formula	space group	system	theory	remark	result
BaScAuTe<sub>3</sub> (barium scandium gold telluride)	Cmcm	(001) plane strained biaxially by -2.4%	DFT-PBEsol	-	strain energy per atom 11.19 meV per atom; mean in-plane stress (negative in compression) -2.708 GPa
CsKOsO4	I-4	-	MACE-MPA-0 (machine-learned potential)	-	stiffness matrix element C44 1.28 GPa; VRH Poisson's ratio 0.415; longitudinal sound velocity v<sub>l</sub> (polycrystalline) 2.454 km s⁻¹; polycrystalline shear wave velocity 0.937 km s⁻¹; Debye temperature from elastic constants 105.8 K
Ti-Zn-Cu compound TiZnCu	P6/mmm	-	TM	-	density of electronic states g(E) within roughly 0.4 eV on either side of the Fermi level 0.554 states/eV per atom
C<sub>8</sub>H<sub>32</sub>B<sub>6</sub>CrO<sub>2</sub>	P2<sub>1</sub>/c	at a pressure of 4.5 GPa	TASK	not the ground state; doubtful: the run may have ended in a false, metastable or unconverged electronic or spin state	conduction-band effective mass 5.95 mₑ
Fe-Pt-Pd compound Fe<sub>2</sub>Pt<sub>3</sub>Pd<sub>7</sub>	C2/m	-	DFT-PBEsol	-	density of electronic states g(E) within roughly 0.4 eV on either side of the Fermi level 1.039 states/eV per atom; spin polarisation in the vicinity of the Fermi level -22.74 %; VRH shear modulus G 79.12 GPa; isotropic Young's modulus in the Voigt–Reuss–Hill (VRH) scheme 212.2 GPa; max. atomic spin moment m<sub>s</sub> 3.306 Bohr magnetons; VRH Poisson's ratio 0.341
Mn-Pt-Ni compound MnPt<sub>3</sub>Ni<sub>12</sub>	P4/mmm	-	DFT-PBEsol	-	ρ 12.17 g/cm³; mean nearest-neighbour distance 2.512 angstrom; cell length a 3.580 angstrom; lattice parameter c 14.31 angstrom; average Pt-site bond length (12 nearest neighbors) 2.543 angstrom
CdZn<sub>3</sub>Se<sub>3</sub>Te	Ima2	-	PET-MAD-S 1.6+D3(BJ) (machine-learned potential)	-	polycrystalline shear wave velocity 2.067 km s⁻¹; Debye temperature from elastic constants 234.9 K
Rb<sub>3</sub>Cs<sub>3</sub>Cd<sub>6</sub>AsP<sub>5</sub>	P31m	-	r2SCAN+D4	doubtful: it includes the strain energy of another functional's geometry	ΔE<sub>f</sub> -0.43 eV/atom